compound & symmetry & system & theory & result \\
\hline
hcp Al & - & - & LDA & resistivity times mean free path, ρλ (in the basal plane) 4.864 10⁻¹⁶ Ω m²; resistivity times mean free path, ρλ (along c) 4.397 10⁻¹⁶ Ω m²; energy relative to the fcc structure 37.24 meV/atom \\
TiAu3 & I4/mmm & - & r²SCAN & resistivity times mean free path, ρλ (in the basal plane) 9.833 10⁻¹⁶ Ω m²; resistivity times mean free path, ρλ (along c) 14.13 10⁻¹⁶ Ω m² \\
Ti4NiZn & P4/mmm & - & GGA-PBEsol & resistivity times mean free path, ρλ (in the basal plane) 11.32 10⁻¹⁶ Ω m²; resistivity times mean free path, ρλ (along c) 24.96 10⁻¹⁶ Ω m²; Poisson's ratio (Hill average) 0.322; longitudinal speed of sound in a polycrystal 5.984 km/s; transverse speed of sound in a polycrystal 3.068 km/s; elastic Debye temperature 415.8 K \\
LaPdP & P-6m2 & - & r²SCAN & resistivity times mean free path, ρλ (in the basal plane) 45.87 10⁻¹⁶ Ω m²; resistivity times mean free path, ρλ (along c) 42.09 10⁻¹⁶ Ω m² \\
HfPtAg$_2$ & I4/mmm & on the lattice of HfPtPd2 & r²SCAN & resistivity times mean free path, ρλ (in the basal plane) 11.48 10⁻¹⁶ Ω m²; resistivity times mean free path, ρλ (along c) 40.26 10⁻¹⁶ Ω m² \\
Y$_2$N & P$\bar{3}$m1 & - & r²SCAN & resistivity times mean free path, ρλ (in the basal plane) 13.69 10⁻¹⁶ Ω m²; resistivity times mean free path, ρλ (along c) 18.16 10⁻¹⁶ Ω m² \\
ScY$_2$P & R$\bar{3}$m & - & r²SCAN & resistivity times mean free path, ρλ (in the basal plane) 15.47 10⁻¹⁶ Ω m²; resistivity times mean free path, ρλ (along c) 16.87 10⁻¹⁶ Ω m² \\
BaPdAgCd & R3m & - & r²SCAN & resistivity times mean free path, ρλ (in the basal plane) 14.90 10⁻¹⁶ Ω m²; resistivity times mean free path, ρλ (along c) 31.51 10⁻¹⁶ Ω m² \\
TiZnAl & P$\bar{6}$m2 & on the lattice of TiZnGa & optPBE-vdW & resistivity times mean free path, ρλ (in the basal plane) 38.99 10⁻¹⁶ Ω m²; resistivity times mean free path, ρλ (along c) 8.897 10⁻¹⁶ Ω m² \\
ZnMg$_3$ & P$\bar{6}$m2 & - & GGA-PBEsol & resistivity times mean free path, ρλ (in the basal plane) 10.10 10⁻¹⁶ Ω m²; resistivity times mean free path, ρλ (along c) 9.331 10⁻¹⁶ Ω m² \\
TiPt$_2$In & P4/mmm & on the lattice of ScPt2In & r²SCAN & resistivity times mean free path, ρλ (in the basal plane) 13.16 10⁻¹⁶ Ω m²; resistivity times mean free path, ρλ (along c) 15.78 10⁻¹⁶ Ω m² \\
Sr$_2$Cu$_2$InSi & P4mm & - & GGA-PBEsol & resistivity times mean free path, ρλ (in the basal plane) 13.24 10⁻¹⁶ Ω m²; resistivity times mean free path, ρλ (along c) 73.24 10⁻¹⁶ Ω m²; longitudinal speed of sound in a polycrystal 3.822 km/s \\
NbS & P-6m2 & - & GAM & resistivity times mean free path, ρλ (in the basal plane) 8.680 10⁻¹⁶ Ω m²; resistivity times mean free path, ρλ (along c) 5.747 10⁻¹⁶ Ω m²; energy relative to the NiAs type structure 14.73 meV/atom \\
SnCu & R$\bar{3}$m & - & r²SCAN & resistivity times mean free path, ρλ (in the basal plane) 6.723 10⁻¹⁶ Ω m²; resistivity times mean free path, ρλ (along c) 11.19 10⁻¹⁶ Ω m²; energy relative to the P63/mmc structure 201.2 meV/atom \\
CaY$_2$Pt$_3$ & P4/mmm & - & GGA-PBEsol & resistivity times mean free path, ρλ (in the basal plane) 10.43 10⁻¹⁶ Ω m²; resistivity times mean free path, ρλ (along c) 11.42 10⁻¹⁶ Ω m²; Poisson's ratio (Hill average) 0.332; longitudinal speed of sound in a polycrystal 3.674 km/s; transverse speed of sound in a polycrystal 1.842 km/s; elastic Debye temperature 224.3 K \\
ScTiN & P3m1 & - & GGA-PBEsol & resistivity times mean free path, ρλ (in the basal plane) 14.95 10⁻¹⁶ Ω m²; resistivity times mean free path, ρλ (along c) 22.83 10⁻¹⁶ Ω m² \\
HfZnAl2 & I4/mmm & on the lattice of TaZnAl2 & r²SCAN & resistivity times mean free path, ρλ (in the basal plane) 9.593 10⁻¹⁶ Ω m²; resistivity times mean free path, ρλ (along c) 9.238 10⁻¹⁶ Ω m² \\
MoP & P$\bar{6}$m2 & +0.5% biaxial strain in the (0001) plane & optB88-vdW & resistivity times mean free path, ρλ (in the basal plane) 12.98 10⁻¹⁶ Ω m²; resistivity times mean free path, ρλ (along c) 9.212 10⁻¹⁶ Ω m²; energy relative to the unstrained cell 0.717 meV/atom; mean in-plane stress, positive in tension 1.801 GPa \\
HfNbC2 & P-6m2 & - & r²SCAN & resistivity times mean free path, ρλ (in the basal plane) 25.66 10⁻¹⁶ Ω m²; resistivity times mean free path, ρλ (along c) 8.700 10⁻¹⁶ Ω m² \\
Mo$_2$C & R$\bar{3}$m & - & r²SCAN & resistivity times mean free path, ρλ (in the basal plane) 7.238 10⁻¹⁶ Ω m²; resistivity times mean free path, ρλ (along c) 11.22 10⁻¹⁶ Ω m² \\
La$_3$In$_2$Ge & P$\bar{3}$m1 & - & GGA-PBEsol & resistivity times mean free path, ρλ (in the basal plane) 28.53 10⁻¹⁶ Ω m²; resistivity times mean free path, ρλ (along c) 27.11 10⁻¹⁶ Ω m²; Poisson's ratio (Hill average) 0.360; longitudinal speed of sound in a polycrystal 3.364 km/s; transverse speed of sound in a polycrystal 1.574 km/s; elastic Debye temperature 174.0 K \\
fcc Au & - & +0.75% uniaxial strain along [111] & GGA-PBEsol & resistivity times mean free path, ρλ (in the basal plane) 8.301 10⁻¹⁶ Ω m²; resistivity times mean free path, ρλ (along c) 8.464 10⁻¹⁶ Ω m²; energy relative to the unstrained cell 0.071 meV/atom; uniaxial stress, positive in tension 0.410 GPa \\
Ti4AuAg & P4/mmm & - & GGA-PBEsol & resistivity times mean free path, ρλ (in the basal plane) 17.66 10⁻¹⁶ Ω m²; resistivity times mean free path, ρλ (along c) 13.72 10⁻¹⁶ Ω m²; Poisson's ratio (Hill average) 0.330; longitudinal speed of sound in a polycrystal 4.991 km/s; transverse speed of sound in a polycrystal 2.513 km/s; elastic Debye temperature 328.9 K \\
InZn$_2$ & R$\bar{3}$m & - & GGA-PBEsol & resistivity times mean free path, ρλ (in the basal plane) 8.440 10⁻¹⁶ Ω m²; resistivity times mean free path, ρλ (along c) 10.65 10⁻¹⁶ Ω m² \\